First-principles data

| compound | space group | system | theory | remark | surface formation energy [J/m^2] | measured |
|---|---|---|---|---|---|---|
| NiCuAl2 | P4/mmm | (110) surface, 8.2 Å film | r²SCAN | doubtful: it includes the strain energy of another functional's geometry | 1.5 | - |
| Ge2SiC(100) slab | Pmn2_1 | 4.6 Å thick film | DFT-LDA | doubtful: it includes the strain energy of another functional's geometry | 1.6 | - |
| ZrSi2(110) slab | Fddd | 8.8 Å thick film | GGA-PBE | - | 2.0 | - |
| MnS2(001) slab | Pa-3 | 10.9 Å thick film | GGA-PBEsol | - | 1.2 | - |
| 2H-Ag(0001) slab | - | 4.8 Å thick film | PET-MAD-S 1.6 (machine-learned potential) | - | 0.9 | Ag (Fm-3m): mean surface energy = 1.13 J/m² (solid-vapor interface) |
| Sc2Ta2GaAs | F222 | (110) surface, 9.1 Å film | PET-OMAD-S (machine-learned potential) | - | 1.8 | - |
| HfTiGe2 | Amm2 | (010) surface, 3.8 Å film | PET-OMat-S (machine-learned potential) | - | 1.6 | - |
| Ta2VCN2(010) slab | Amm2 | 4.5 Å thick film | DFT-LDA | - | 3.8 | - |